{"compound": "bare W(110) against amorphous Si3N4 having 4.3 NH2 and 4.3 NH sites per nm²", "system": "initial uptake of Mo(C6H6)2 after the inhibitor bis(dimethylamino)dimethylsilane (100 Pa; a layer with a one-molecule gap in each cell wherever it stays), under 10 Pa of precursor", "method": "transition-state theory on r2SCAN+rVV10 (no better than guessing on published processes)", "remark": "this method missed its lab check on sticking probabilities; first steps on ideal surfaces, not a film's selectivity; one patch of a glass that a learned potential made; the limits are for a further step that takes 1 s or no time; the slab has a lower form; this approach missed its lab check on selectivity; uptake on Si3N4 may be too low; uptake on W(110) may be too high", "log10 uptake-rate ratio, W(110) over Si3N4, at 150 °C (lower bound)": 16.8, "log10 uptake-rate ratio, W(110) over Si3N4, at 250 °C (lower bound)": 14.5, "log10 uptake-rate ratio, W(110) over Si3N4, at 350 °C (lower bound)": 13.0, "orders of magnitude by which uptake on W(110) is faster than on Si3N4 at 150 °C, upper limit": 20.4, "orders of magnitude by which uptake on W(110) is faster than on Si3N4 at 250 °C, upper limit": 17.4, "orders of magnitude by which uptake on W(110) is faster than on Si3N4 at 350 °C, upper limit": 15.2}